Crystal  System  Functional  Remark  Reacting W–F bond distance at the saddle point [Å]  Reacting W–Ti bond distance at the saddle point [Å]  Reacting F–Ti bond distance at the saddle point [Å]
pristine TiN(100)  reaction WF6 → WF5* + F* at a full inhibitor layer of bis(dimethylamino)dimethylsilane (bound by SiMe2(NMe2)2 → SiC4H12N* + C2H6N*; 1.1 per nm²), less one molecule per cell,, 1.78 nm² periodic slab model  r2SCAN+rVV10  its electronic state is in doubt  2.82  2.66  2.00